Simulation summary

Within r²SCAN, the point defect Li$_{Al}$ in ordered Sc$_{0.125}$Al$_{0.875}$N (Cm) (ordered-alloy cell, site 2a, N coordination number 4, mean interatomic distance to these N atoms 1.91 Å) (remark: this charge state isn't settled) is found to have a d$_{min}$(Li–N), q = +3 of 1.88 Å, a distance of the Li atom from the lattice site, charge +3 of 0.79 Å, a d$_{min}$(Li–N), q = +2 of 1.92 Å, a distance of the Li atom from the lattice site, charge +2 of 0.67 Å, a d$_{min}$(Li–N), q = -1 of 2.01 Å and a distance of the Li atom from the lattice site, charge -1 of 0.14 Å.
Within r²SCAN, monoclinic P21/c ZrO$_2$ with 6.25% cation-site Ho doping and 1.56% of O sites vacant for charge compensation (zero stress, one Zr$_{30}$Ho$_2$O$_{63}$ special quasirandom structure (SQS)) (remark: not checked against measurements) is found to have a direction-averaged optical permittivity of 4.76.
Within rev-vdW-DF2, an ordered monolayer of the phosphonic acid C11H26NO3P (R-PO(OH)2 → RPO3H* + H*, R = 11-aminoundecyl, H* on a surface anion) on bare wurtzite ZnO(10-10) (molecular coverage 3.98 nm⁻², 2 per periodic cell) (remark: not checked against measurements; a proton has passed between the heads, so the equation gives their average form) is found to have a per-molecule reaction energy ΔE$_r$ (from the uncoated surface and gaseous reactant, ΔE$_r$ < 0 favorable) of -3.81 eV and an area-normalized reaction energy with respect to the uncoated substrate and the vapor (negative values favorable) of -15.2 eV/nm².
Within LAK on r2SCAN geometries, an O atom (bonded to 3 In; to 3 In and 1 Ga without the defect; 1.57 Å from the defect) at interstitial H (charge +1; as a hydroxyl; nearest metals In at 2.3 Å, In at 2.5 Å, In at 2.8 Å, In at 2.8 Å and In at 2.8 Å) in amorphous In-Ga oxide (In:Ga = 2:1) (remark: such values missed their lab check; a learned potential made the glass) is found to have a ¹⁷O NMR quadrupolar coupling parameter C_Q of 3.42 MHz.
Within optB88-vdW//rev-vdW-DF2, bond scission in SiHBr$_3$* yielding SiBr$_3$* + H* on Si-terminated HfSi(210) (axes chosen so that b < c < a) (remark: the same calculation in rev-vdW-DF2 missed its lab check; it probably has a faster way to split) is found to have an E$_a$ from the adsorbed reactant of 0.00 eV and a transition-state level on the energy profile, with the gas-phase reactant as zero of -2.04 eV.
Within PBEsol, perovskite SrTiO3 with 1 Ca for Sr and 1 Hf for Ti in 8 formula units (one quasi-random cell, stress-free, space group P1, pseudocubic axes a ≤ b ≤ c) (remark: not checked against measurements) is found to have a lattice parameter a of 3.907 Å, a length of lattice vector b of 3.909 Å, a c-axis length of 3.913 Å and a V$_f$.u. of 59.78 Å³.
Within r²SCAN, MgZnO2 (Pmc21) with Cl on 1.56% of the O sites (6.6×10²⁰ cm⁻³) (ordered alloy, periodic array of neutral dopants, site beside 2 Mg and 2 Zn, at the undoped r2SCAN lattice, site symmetry m, no spin-orbit coupling) (remark: not checked against measurements; another form is close in energy, and other methods may prefer it) is found to have an energy shift upon doping of the lowest component of the split valence band maximum of -0.054 eV, a lowest-sublevel spectral weight of the split valence band edge E$_v$ of 31 %, a shift of the second-lowest VBM sublevel (doped − undoped) of 0.019 eV and a spectral weight in the next-to-lowest level arising from valence band edge splitting of 60 %.
Within ωB97X-D3(BJ), the AlHCl$_2$ + SiH$_4$ → AlH$_2$Cl + SiH$_3$Cl TS (ligand exchange, gas phase) (on the singlet potential energy surface) is found to have a modulus of the imaginary frequency ω‡ of 276 cm^-1, an aluminum–silicon interatomic distance for the additional bond joining the reactants of 2.90 Å, a MBO(Al–Si) for the additional bond between reactants 1 and 2 of 0.20 and a Hirshfeld charge of the first reactant fragment of -0.02 e.
Within r²SCAN, O added to a regular As-As bond near the interface of Al$_2$O$_3$ on the As-terminated (001) face of GaAs (1.0 Å below the upper Al$_2$O$_3$/As-terminated GaAs(001) interface (interface 1), in the GaAs) (remark: one site in one model; shallow levels aren't counted; the passivant doesn't stay bonded at the defect; the defect moves or rebonds away from this site; includes a wider rearrangement of the stack) is found to have a stable charge state at the VBM of GaAs of 0.00 e and a charge state with the lowest formation energy for E$_F$ at the CBM of GaAs of -2 e.
An O atom (bonded to 2 Ga and 2 Zn; to 1 Ga and 3 Zn without the defect; 3.72 Å from the defect) at an O vacancy (charge +2; the missing O was bonded to 1 Ga and 3 Zn; nearest metals Zn at 2.1 Å, Zn at 2.3 Å, Zn at 2.5 Å, Ga at 3.1 Å and Zn at 3.3 Å) in a-Ga-Zn-O (cation ratio Ga:Zn = 1:2) was studied in HSE06 on r2SCAN geometries (remark: such values missed their lab check; a learned potential made the glass; includes a lasting rearrangement of the glass), where its ¹⁷O NMR quadrupolar coupling parameter C_Q equals -3.39 MHz.
Within LAK on r2SCAN geometries, a Zn atom (bonded to 4 O at 1.91 to 2.02 Å) in amorphous In-Zn oxide (In:Zn = 1:5) (defect-free, quenched sample 5) (remark: such values missed their lab check; a learned potential made the glass) is found to have a ⁶⁷Zn quadrupolar coupling constant C_Q of -15.8 MHz.
Within r2SCAN+rVV10//rev-vdW-DF2, the elementary step SiCl$_3$OH* → SiCl$_3$* + OH* over Mo/Si-terminated MoSi$_2$(110) (tetragonal phase) (remark: the same calculation in rev-vdW-DF2 missed its lab check) is found to have an E$_a$ from the adsorbed reactant of 0.94 eV and a transition-state level on the energy profile, with the gas-phase reactant as zero of -0.63 eV.